Simulation summary

crystal & system & method & remark & result \\
\hline
gas-phase reaction SnMe3I → SnMe2I + Me & - & CCSD(T)//PBE0-D3(BJ) & - & BDE at 298 K 286.7 kJ/mol \\
gas-phase reaction Fe(CO)4(CNMe) → Fe(CO)4 + CNMe & CNMe: methyl isocyanide & ωB97M-V//PBE0-D3(BJ) & this method missed its lab check; unsure, as CCSD(T) disagrees; a ground state's spin is unsure & BDE at 298 K 154.7 kJ/mol; ΔG (298 K, 1 bar) 105 kJ/mol; ΔG (500 K, 1 bar) 68 kJ/mol; ΔG (700 K, 1 bar) 32 kJ/mol \\
gas-phase reaction YCp2(OiPr) → YCp2 + OiPr & - & ωB97M(2)//PBE0-D3(BJ) & not checked against measurements & BDE at 298 K 485.7 kJ/mol \\
gas-phase reaction BiCl2(OSiMe3) → BiCl2 + OSiMe3 & - & ωB97M-V//PBE0-D3(BJ) & not checked against measurements & BDE at 298 K 319.3 kJ/mol; ΔG (298 K, 1 bar) 264 kJ/mol; ΔG (500 K, 1 bar) 225 kJ/mol; ΔG (700 K, 1 bar) 185 kJ/mol \\
gas-phase reaction BCl3(PMe3) → BCl3 + PMe3 & - & r2SCAN-D4//PBE0-D3(BJ) & this method missed its lab check & BDE at 298 K 126.5 kJ/mol \\
gas-phase reaction SnMe3(SMe) → SnMe3 + SMe & - & CCSD(T)//PBE0-D3(BJ) & not checked against measurements & BDE at 298 K 300.9 kJ/mol \\
gas-phase reaction Si(nBu)F3 → SiF3 + nBu & - & CCSD(T)//PBE0-D3(BJ) & - & BDE at 298 K 412.3 kJ/mol \\
gas-phase reaction Ta(nPr)Cl4 → TaCl4 + nPr & - & CCSD(T)//PBE0-D3(BJ) & - & BDE at 298 K 220.5 kJ/mol \\
gas-phase reaction S(NMe2)2 → S(NMe2) + NMe2 & - & PBE0-D3(BJ) & not checked against measurements & BDE at 298 K 195.1 kJ/mol; reaction entropy ΔS$_r$ (298 K, 1 bar) 205 J/(mol K) \\
the gas-phase reaction Mo(vtms)(CO)5 → Mo(CO)5 + SiMe3(vinyl) & vtms: vinyltrimethylsilane & CCSD(T)//PBE0-D3(BJ) & - & BDE at 298 K 131.2 kJ/mol \\
the gas-phase reaction Hf(MeCp)(OMe)3 → Hf(MeCp)(OMe)2 + OMe & - & CCSD(T)//PBE0-D3(BJ) & not checked against measurements & BDE at 298 K 476.3 kJ/mol \\
the gas-phase reaction CoI → Co + I & - & PBE0-D3(BJ) & spin-orbit coupling is treated only roughly & BDE at 298 K 248.7 kJ/mol; reaction entropy ΔS$_r$ (298 K, 1 bar) 98 J/(mol K) \\